Compound; Symmetry; Functional; Remark; Intrinsic Seebeck coefficient along the a axis at 600 K [μV K⁻¹]; Intrinsic Seebeck coefficient along the a axis at 900 K [μV K⁻¹]; Seebeck tensor component Sbb at 600 K without doping [μV K⁻¹]; Seebeck tensor component Sbb at 900 K without doping [μV K⁻¹]; Intrinsic Seebeck coefficient along the c axis at 600 K [μV K⁻¹]; Intrinsic Seebeck coefficient along the c axis at 900 K [μV K⁻¹]
ordered InSe0.25S0.75; #31; r2SCAN+SOC; The undoped crystal's own electrons and holes change the coefficient by 10 μV/K or more up to 10¹⁸ per cm³ at 900 K, and the second set's often at heavier doping and lower temperature too. Those values hang on the gap, and on giving electrons and holes the same relaxation time. r2SCAN usually makes a gap too narrow. HSE06 gives these bands a gap of 1.48 eV; -570; -476; -448; -370; -583; -422